Simulation summary

formula, symmetry, case, theory, remark, work function [eV]
Y₂PdAuAl₄, #38, "(010)-oriented surface, t_film = 4.3 Å", r2SCAN meta-GGA, -, 3.96
Ta₃Nb₄Co₆, #166, "(101̄1)-oriented surface, t_film = 4.2 Å", DFT (PBEsol), -, 4.12
Rh₂AgGa₂, #127, "(100)-oriented surface, t_film = 10.6 Å", optPBE-vdW, -, 4.68
Hf₂PSe, #160, "(112̄0)-oriented surface, t_film = 3.6 Å", r2SCAN meta-GGA, -, 4.17
MgZn₆Ga₂, #71, "(010)-oriented surface, t_film = 14.9 Å", BLYP, -, 3.55
VGe, #198, "(001)-oriented surface, t_film = 7.2 Å", WC, -, 4.13
Pd₇BiTe₂, #139, "(100)-oriented surface, t_film = 6.5 Å", DFT (PBEsol), -, 4.48
Pd₂Cu₂Sn, #12, "(100)-oriented surface, t_film = 12.6 Å", r2SCAN meta-GGA, -, 4.48
TiTaMo₃, #42, "(100)-oriented surface, t_film = 9.5 Å", r2SCAN+SOC, -, 3.77
ZrRuRhGa, #216, "(110)-oriented surface, t_film = 6.6 Å", SCAN+rVV10, -, 4.32
Ti₆VRh₅, #65, "(010)-oriented surface, t_film = 12.9 Å", HSE06 hybrid DFT, -, 4.46
Ca₂RuRhO₆, #12, "(110)-oriented surface, t_film = 5.9 Å", DFT (PBEsol), -, 4.73
NiSe, -, "(0001) film, about 8 Å thick, with Te for the outermost Se", DFT (PBEsol), -, 4.09
Zr₃TiVN₅, #44, "(010)-oriented surface, t_film = 8.9 Å", r2SCAN meta-GGA, not the ground state, 2.29
Li₂PtAl, #216, "(110)-oriented surface, t_film = 10.6 Å", HSE12s, -, 3.79
Mg₆PtAg₂, #164, "(101̄1)-oriented surface, t_film = 11.0 Å", DFT (PBEsol), -, 3.38
Au₄AgSn, -, "film, in (010) orientation,, ~13 Å thick, indexed on the ordered crystal's axes, outermost Au replaced by In", HSE06 hybrid DFT, -, 3.82
Y2AgSe, Cmcm, "(001) surface, 8.3 Å film", DFT-LDA, -, 2.96
Ca2AgIn, -, "(100) film, about 10 Å thick ({110} on the underlying cubic axes), with La for the outermost Ca", HSE06 hybrid DFT, -, 2.94
Ta2NiS4, P-3m1, "sheet, 2 layers", DFT-LDA, doubtful, 5.82
LaAu₂, -, "film, in (110) orientation,, ≈8 Å thick, Au → Pt substitution at the outermost Au sites", BEEF-vdW, -, 3.73
Hf2CN, I41/amd, "(001) surface, 9.1 Å film", r2SCAN+D3(BJ)-ATM, doubtful, 2.79
Y₃Si, #62, "(010)-oriented surface, t_film = 13.6 Å", r2SCAN meta-GGA, -, 2.99
Y₂Pt₆Al, -, "film, in (001) orientation,, ~12 Å thick, indexed on the ordered crystal's axes, outermost Pt replaced by Pd", HSE06 hybrid DFT, -, 4.18